With DFT (PBEsol), we obtain for the PtAg2Cu4(11-20) surface (space group R3m) (6.8 Å film) a density of states N(E) averaged over approximately E_F ± 0.2 eV of 0.415 states/eV per atom.
Calculations on a sheet of Zr3NbS8 (space group R-3m) (2 layers) with v2-sregTM yield a density of states N(E) averaged over approximately E_F ± 0.2 eV of 0.420 states/eV per atom.
With r2SCAN+SOC, we obtain for the TiIrCoSi(110) surface (space group F-43m) (4.2 Å film) (remark: not the ground state) a density of states N(E) averaged over approximately E_F ± 0.2 eV of 0.596 states/eV per atom, a maximum site-projected spin moment of 1.231 Bohr magnetons and a magnitude of the largest atomic orbital magnetic moment of 0.044 Bohr magnetons.
With DFT-LDA, we obtain for CaZnGe (space group P-62m) a density of states N(E) averaged over approximately E_F ± 0.2 eV of 0.134 states/eV per atom.
With DFT (r2SCAN), we obtain for the (100) surface of SrCoRuGe2 (space group I-4m2) (6.2 Å film) a density of states N(E) averaged over approximately E_F ± 0.2 eV of 0.675 states/eV per atom.
With HISS+SOC, we obtain for the (100) surface of La2Pd2Cu (space group Immm) (9.1 Å film) a density of states N(E) averaged over approximately E_F ± 0.2 eV of 0.641 states/eV per atom.
With DFT (r2SCAN), we obtain for AgCu (space group R-3m) a density of states N(E) averaged over approximately E_F ± 0.2 eV of 0.272 states/eV per atom and a mean magnitude of the group velocity on the Fermi surface of 12.84 10⁵ m/s.
With DFT-LDA, we obtain for the Sc2AgGa2(010) surface (space group C2/m) (8.5 Å film) a density of states N(E) averaged over approximately E_F ± 0.2 eV of 0.930 states/eV per atom.
With hybrid DFT (HSE06), we obtain for the Sc2IrCoGa4(010) surface (space group Amm2) (6.1 Å film) a density of states N(E) averaged over approximately E_F ± 0.2 eV of 0.570 states/eV per atom.
With DFT (PBEsol), we obtain for Sc3Zn4Al2 (space group C2/m) a density of states N(E) averaged over approximately E_F ± 0.2 eV of 0.690 states/eV per atom.
With WC, we obtain for a (11-20) film of VTlF2 (about 10 Å thick (on the ordered crystal's own axes)) a density of states N(E) averaged over approximately E_F ± 0.2 eV of 0.366 states/eV per atom, a DOS spin polarization near E_F of 58.97 % and a maximum site-projected spin moment of 2.958 Bohr magnetons.
With r2SCAN+D3(BJ)-ATM, we obtain for the (11-20) surface of ZrTiNb2N4 (space group P3m1) (6.0 Å film) a density of states N(E) averaged over approximately E_F ± 0.2 eV of 0.587 states/eV per atom.
With DFT (r2SCAN), we obtain for the La2CuSi(11-20) surface (space group R3m) (8.4 Å film) a density of states N(E) averaged over approximately E_F ± 0.2 eV of 0.727 states/eV per atom.
With DFT (r2SCAN), we obtain for a (100) film of Ir2CoZn (about 9 Å thick, with Mn for the outermost Co) a density of states N(E) averaged over approximately E_F ± 0.2 eV of 0.779 states/eV per atom, a DOS spin polarization near E_F of -3.71 % and a maximum site-projected spin moment of 4.111 Bohr magnetons.
With OFR2, we obtain for MnRuNiGa (space group F-43m) a density of states N(E) averaged over approximately E_F ± 0.2 eV of 0.456 states/eV per atom, a mean magnitude of the group velocity on the Fermi surface of 1.813 10⁵ m/s, a DOS spin polarization near E_F of 85.14 % and a maximum site-projected spin moment of 3.272 Bohr magnetons.
Calculations on the PdS(11-20) surface (space group P63/mmc) (10.8 Å film) with BLYP yield a density of states N(E) averaged over approximately E_F ± 0.2 eV of 0.523 states/eV per atom.